First-principles data

- Nb2CuCS2 (P3m1), tin-for-niobium substitution (3-fold site), 1 in 8: HSE mean density of states in a window of roughly ±0.4 eV centred on E_F 0.156 states/eV per atom
- AuIn (P63/mmc), lead-for-indium substitution, 1 in 16: GAM mean density of states in a window of roughly ±0.4 eV centred on E_F 0.380 states/eV per atom